First-principles data

We ran transition-state theory on optB88-vdW//r2SCAN+rVV10 on butanethiol adsorbed on a-Si3N4 with 4.3 NH2/nm² and 4.3 NH/nm² (surface cell area 1.16 nm²) (remark: not checked against measurements; one patch of a glass that a learned potential made; the slab has a lower form) and found that its Arrhenius E_des for intact molecular desorption at 250 °C is 0.77 eV, its common logarithm of k_des in s⁻¹ for the molecularly adsorbed species leaving intact at 150 °C is 8.2, its common logarithm of k_des in s⁻¹ for the molecularly adsorbed species leaving intact at 250 °C is 9.9, its common logarithm of k_des in s⁻¹ for the molecularly adsorbed species leaving intact at 350 °C is 11.1 and its common logarithm of k_des in s⁻¹ for the molecularly adsorbed species leaving intact at 450 °C is 12.0. When gas-phase CdF2 fragmenting into CdF and atomic fluorine is calculated with r2SCAN-D4//ωB97X-D3(BJ) (remark: not checked against measurements), the 0 K bond dissociation energy is 4.41 eV. When an O atom (bonded to 2 Ga and 1 Zn; 3.17 Å from the defect) at interstitial H (charge -1; as a hydroxyl; nearest metals Zn at 2.4 Å, Ga at 2.5 Å, Ga at 2.7 Å, Zn at 2.9 Å and Zn at 2.9 Å) in a-InGaZnO4 is calculated with r2SCAN (remark: not checked against measurements; a learned potential made the glass; it may ionize in a larger cell; metals trap two of the electrons, and in HSE06 such forms are almost never as stable as charge +1; without the cell's charged background, about 0.2 eV higher per unit of positive charge; with the core hole its sign may differ), the initial-state contribution to the O 1s binding energy shift from the average over O atoms in the defect-free film is -0.17 eV and the initial-state ΔBE(O 1s) vs. the same atom without the defect is -0.21 eV. We ran r2SCAN on tetragonal Ga5 Pd1 in I4/mcm (r2SCAN-relaxed structure) and found that its mean Fermi velocity v_F is 9.97 ×10⁵ m/s. When the reaction Ga(tfac)2* + Htfac(g) → Ga(tfac)3* + H* (on O) (tfac = trifluoroacetylacetonate) at a top Ga atom (originally bonded to 3 O) on clean β-Ga2O3(010) (1.37 nm² supercell) is calculated with ωB97M-V//r2SCAN+rVV10 (remark: not checked against measurements; a state may be metastable; crowded by its periodic images; the surface is metastable, as it has a lower form), the reaction energy of the ligand's uptake is -2.47 eV. We ran a mean-field microkinetic model on optB88-vdW//rev-vdW-DF2 (worse than guessing on published processes) on thermal (plasma-free) ALD of Rh on Rh(111), Rh(acac)(CO)2 + HCHO chemistry (doses: 10 Pa for 2 s then 100 Pa for 10 s, with 5 s purges, acac: acetylacetonate) (remark: this model missed its lab check; the model has no sink for the precursor's carbon, so any that stays limits growth; saturation is unsure, as dense layers rebuild the surface; no growth of Rh, with solid C favoured; that may be false, as this functional puts deposition too far uphill; not yet steady) and found that its net areal density of Rh atoms added per cycle at 100 °C is 0.014 atoms/nm². We ran r2SCAN on r2SCAN+rVV10 geometries on a C atom (in C5H9O2; bonded to 4 C) of reacted tBuCOOH (split into C5H9O2 (on Si) and H (on O)) on dried a-SiO2 with strained, exposed Si atoms and 1.4 free OH groups per nm² (surface coverage 0.69 nm⁻²) (remark: one small patch, and a learned potential made the glass; the surface is metastable, as it has a lower form; other products may be lower) and found that its Q_Bader of C (ground state) is 0.08 e, its C Bader charge (core-hole state, incl. hole charge) is -0.98 e and its adsorbate's uptake of Bader electrons in response to core ionisation (overstates the charge transfer) is 0.07. We ran scalar-relativistic r2SCAN on an isolated pair of neutral Ni and Os atoms (lowest electronic state found, spin-unrestricted) and found that its expectation value of S² at a separation of 1.4 Å is 2.06, its expectation value of S² at a separation of 1.5 Å is 6.02, its expectation value of S² at a separation of 1.6 Å is 6.02, its expectation value of S² at a separation of 1.8 Å is 6.03 and its expectation value of S² at a separation of 2 Å is 6.06. We ran ωB97M-V//ωB97X-D3(BJ) on the gas-phase dissociative ionization e⁻ + AlCl3(CO) → AlCl3⁺ + CO + 2 e⁻ (remark: not checked against measurements) and found that its thermodynamic threshold energy at 0 K is 11.85 eV. When the gas-phase dissociation Mo(PhEt)(CO) → Mo(PhEt) + CO (PhEt: ethylbenzene) is calculated with B2GP-PLYP-D3(BJ)//ωB97X-D3(BJ) (remark: not checked against measurements), the 0 K bond dissociation energy is 2.19 eV. We ran r2SCAN on O vacancy with 2 added H atoms near the amorphous Al2O3/amorphous SiO2 interface (2.1 Å deep in a-Al2O3, measured from interface 1) (remark: one site in one model; an unsure charge correction; a lower structure may be missing; the passivant doesn't stay bonded at the defect; not checked against measurements) and found that its energy released on binding 2 free H atoms, for E_F = E_VBM of amorphous Al2O3 is 6.88 eV. When tetragonal Lu1 Pd2 Si2 in I4/mmm is calculated with r2SCAN (remark: not checked against measurements), the (ħω_p,a)² is 22.7 eV² and the ħ²ω_p² (Drude, E ∥ c) is 49.3 eV².